First-principles data

Calculations on CdMgC2N4 (R-3m) (SL with (m, n) = (1, 1)) with DFT (r2SCAN) yield an effective mass of electrons of 0.88 m_0.
Calculations on Hf2AsTe2 (C2/m) with rVV10 yield a density of states N(E) averaged over approximately EF ± 0.4 eV of 0.343 states/eV per atom and a largest normal-mode wavenumber at the simulation cell's Brillouin-zone center of 218.4 cm⁻¹.
Calculations on AuCuLa2 (Amm2) (with the lattice vectors of La2PtAu) with DFT (r2SCAN) yield a 300 K electron mean free path of 5.230 nm.
With hybrid DFT (HSE06), we obtain for Al2InP3 (Imm2) (at 2 GPa) a theoretical bandgap of 2.2 eV.
Calculations on FeSr2O3 (Immm) with DFT (PBEsol) yield a cell parameter a of 3.572 Å, a unit-cell edge length b of 3.805 Å, a length of lattice vector c of 12.42 Å, a ρ_calc of 5.490 g/cm³ and an avg. NN distance rNN of 2.104 Å.
Calculations on Mo2BaK2O8 (R-3m) (+1% strain applied along the [1-100] axis) with DFT (r2SCAN) yield a mean atomic volume of 17 A^3/atom.
Calculations on BiFrCl6 (R-3) with SOGGA yield a theoretical bandgap of 1.0 eV.
Calculations on AlScYZn (F-43m) with hybrid DFT (HSE06) (remark: without LO-TO splitting) yield a highest optical phonon frequency at Γ of 266 cm⁻¹.
With DFT (r2SCAN), we obtain for SrBa3 (P-6m2) a ΔEf of 0.0 eV per atom.
With PET-OMat-S (machine-learned potential), we obtain for GaCu3Zr2 (R-3m) a c44 of 44.59 GPa, a Hill-averaged Poisson ratio of 0.306, a polycrystalline P-wave velocity of 4.853 km s⁻¹, a polycrystalline transverse sound velocity of 2.567 km s⁻¹ and a θD from elastic constants of 341.4 K.
Calculations on Al2GaAg2 (P2/m) with DFT (PBEsol) yield a min. optical phonon freq. at Γ (imag. as negative) of -47.10 cm⁻¹.
With DFT (r2SCAN), we obtain for Ta4GeSi7 (P4mm) a ρ_calc of 9.352 g/cm³, an avg. NN distance rNN of 2.681 Å, a cell parameter a of 4.637 Å, a length of lattice vector c of 8.199 Å and an average Ta-site bond length (10 nearest neighbors) of 2.702 Å.